{"formula": "MnFeSSe", "case": "sheet, -2.4% uniaxial strain in its plane, at right angles to a shortest lattice vector", "xc": "PBEsol", "remark": "doubtful", "magnetic moment per atom [μB per atom]": 0.31}
{"formula": "titanium(III) oxyfluoride", "sg": "R3̄m", "xc": "PET-OMat-S (machine-learned potential)", "mean atomic volume [Å3/atom]": 10.5}
{"formula": "SrMn₄O₇", "sg": "C2/c", "xc": "r²SCAN", "largest atomic spin magnetic moment [μ_B]": 3.890}
{"formula": "elemental sodium", "sg": "Fm3̄m", "xc": "EAM (force field)", "structural energy difference ΔE relative to the bcc phase [meV atom⁻¹]": -3.23}
{"formula": "Ag₂MnN₂", "sg": "P3̄m1", "xc": "PBEsol", "calculated density [g/cm³]": 8.605, "mean distance to the closest neighbouring atom [angstrom]": 2.164, "lattice constant a [angstrom]": 2.876, "c lattice constant [angstrom]": 8.047, "mean bond length between the Ag site and its 3 nearest neighbours [angstrom]": 2.485}
{"formula": "Ti₂MnRu", "sg": "P4/mmm", "xc": "SevenNet-l3i5 (machine-learned potential)", "elastic constant C44 [GPa]": 20.64, "Poisson's ratio (Voigt–Reuss–Hill average)": 0.416, "polycrystalline longitudinal sound velocity [km/s]": 5.447, "vt (polycrystal) [km/s]": 2.067, "ΘD (elastic) [K]": 288.5}
{"formula": "TiTa₅Al₂C₄", "sg": "P3m1", "case": "under uniaxial strain of -2.4% in the [112̄0] direction", "xc": "LDA", "average lateral strain [%]": 0.575}
{"formula": "KTiOTe", "sg": "Pmm2", "case": "(010) plane strained biaxially by -2%", "xc": "PBE", "d_max from Ti to its first coordination shell [angstrom]": 1.916, "strain along the (010) plane normal [%]": 1.722}
{"formula": "InAlPAs", "sg": "P3m1", "case": "(0001) plane strained biaxially by -1%", "xc": "GW (G0W0@PBE)", "calculated minimum direct band gap [eV]": 1.980}
{"formula": "Ta3MoSi4", "sg": "Pm", "xc": "PET-OMat-S (machine-learned potential)", "incompressibility [GPa]": 205}
{"formula": "Ti₂MoWCN", "sg": "Imm2", "case": "(001) plane strained biaxially by +1%", "xc": "SevenNet-l3i5 (machine-learned potential)", "mean atomic volume [Å3/atom]": 12.6}
{"formula": "SnSSe", "sg": "P2/m", "case": "under uniaxial strain of +2% in the [001] direction", "xc": "MACE-MPA-0+D3(BJ) (machine-learned potential)", "remark": "without LO-TO splitting", "highest Γ-point phonon frequency [cm^-1]": 289}